DFT results

[PBEsol] Si2N2O (Cmc21), Sb substituting for Si, 1 in 12 (remark: doubtful): energy of substitution = 6.2 eV
[r²SCAN] rock-salt HfN (Fm-3m), Sc substituting for Hf, 1 in 27: energy of substitution = -1.0 eV
[r²SCAN] Cd3SSe2 (Cm), P substituting for S (site 1 of 2), 1 in 6: energy of substitution = 2.5 eV
[PBEsol] chalcopyrite NaPN2, Sb atom occupying a P lattice site, 1 in 8: energy of substitution = 4.2 eV
[PBE+D3] rhombohedral ZnGeCSe (R3m, #160), Cl atom occupying a Se lattice site, 1 in 7 (remark: doubtful: it includes the strain energy of another functional's geometry): energy of substitution = -0.4 eV
[PBEsol] MgAlB4 (Immm), Cd substituting for Al, 1 in 4: energy of substitution = 2.2 eV
[PBE+D3(BJ)] chalcopyrite CuGaSe2, Pb atom occupying a Ga lattice site, 1 in 8 (remark: doubtful: it includes the strain energy of another functional's geometry): energy of substitution = 1.5 eV
[SevenNet-0+D3(BJ) (machine-learned potential)] 1T-HfS2, P atom occupying a S lattice site, 1 in 18: energy of substitution = 2.1 eV
[PET-MAD-S 1.6 (machine-learned potential)] rutile RuO2, Al atom occupying a Ru lattice site, 1 in 8: energy of substitution = -4.3 eV
[PBE] monoclinic SiGe (Pm, #6), Al atom occupying a Si lattice site (site 4 of 4), 1 in 16: energy of substitution = 0.5 eV
[PBEsol+D3(BJ)] trigonal In3GaSe3S (P3m1, #156), Hg atom occupying a Ga lattice site, under -1.6% of biaxial strain in the (0001) plane (on the ordered crystal's own axes), 1 in 4 (remark: doubtful: it includes the strain energy of another functional's geometry): energy of substitution = 1.0 eV
[rev-vdW-DF2] hexagonal WSSe (P-6m2, #187), Bi atom occupying a W lattice site (next to 6 S), 1 in 8: energy of substitution = 5.2 eV
[PBEsol] hexagonal TaNbC2 (P-6m2, #187), Ti atom occupying a Nb lattice site, 1 in 8: energy of substitution = -0.6 eV
[PBEsol] cubic Ni (Fm-3m, #225), substitutional Zn impurity, 1 in 27: energy of substitution = -0.5 eV
[SevenNet-0 (machine-learned potential)] monoclinic In2Ga4PSb5 (Pm, #6), Cd atom occupying an In lattice site (next to 4 Sb), 1 in 4: energy of substitution = 0.1 eV
[rev-vdW-DF2] trigonal TiMo3Se3Te5 (P3m1, #156), Bi atom occupying a Se lattice site (site 3 of 3), 1 in 9: energy of substitution = 1.7 eV
[PBEsol] GaAl3N4 (P-42m), Pb substituting for Ga, under -3% of biaxial strain in the (001) plane, 1 in 4: energy of substitution = 5.1 eV
[r2SCAN+rVV10] rhombohedral CrSiTe3 (R-3, #148), P atom occupying a Te lattice site, 1 in 18 (remark: doubtful: it includes the strain energy of another functional's geometry): energy of substitution = 1.1 eV
[PBEsol] monoclinic In6PSb5 (Pm, #6), Si atom occupying a Sb lattice site (site 4 of 5), 1 in 10: energy of substitution = 1.0 eV
[MACE-MPA-0 (machine-learned potential)] trigonal InSc5N5Sb (P3m1, #156), Zn atom occupying a Sc lattice site (site 5 of 5), 1 in 15: energy of substitution = 4.3 eV
[rev-vdW-DF2] rhombohedral TaMoS2Se2 (R3m, #160), Cl atom occupying a Se lattice site (next to 3 Mo), 1 in 8: energy of substitution = 0.2 eV
[MACE-MPA-0 (machine-learned potential)] tetragonal Ca2Au2Pb (P4/mbm, #127), Cd atom occupying a Pb lattice site, 1 in 6: energy of substitution = 0.1 eV
[r²SCAN] CdHg2Te3 (P3m1), As substituting for Te (next to 1 Cd and 3 Hg), 1 in 12: energy of substitution = 1.1 eV
[PET-OMat-S (machine-learned potential)] orthorhombic Sn2GeSi5 (Cmm2, #35), Sb atom occupying a Si lattice site (site 3 of 3), 1 in 20: energy of substitution = 0.4 eV
[SevenNet-l3i5 (machine-learned potential)] SnGe2N4 (Imma), Si substituting for N (next to 3 Ge and 1 Sn), 1 in 16: energy of substitution = 1.7 eV
[PBE+D3(BJ)] trigonal BiTe (P-3m1, #164), In atom occupying a Bi lattice site (site 1 of 3), 1 in 18: energy of substitution = 0.0 eV
[PET-OMAD-S (machine-learned potential)] GeSi3 (R3), Ga substituting for Ge (site 2 of 3), 1 in 6: energy of substitution = 0.4 eV
[PBE] cubic HfFe2 (Fd-3m, #227), Zr atom occupying a Hf lattice site, 1 in 8 (remark: doubtful: it includes the strain energy of another functional's geometry): energy of substitution = 0.2 eV
[PBEsol] NaLiSbNbO6 (R3), Ti substituting for Sb, 1 in 4 (remark: doubtful: it includes the strain energy of another functional's geometry): energy of substitution = -2.8 eV
[PBE] NiSi (Pmmn), Zn substituting for Ni, 1 in 16 (remark: doubtful: it includes the strain energy of another functional's geometry): energy of substitution = 2.3 eV
[TPSS] cubic NiPS (P213, #198), Br atom occupying a S lattice site, 1 in 8 (remark: doubtful: it includes the strain energy of another functional's geometry): energy of substitution = 1.4 eV
[PBEsol] MoPt2Si3 (Pmc21), Zn substituting for Pt (5-fold site), 1 in 8 (remark: doubtful: it includes the strain energy of another functional's geometry): energy of substitution = 2.0 eV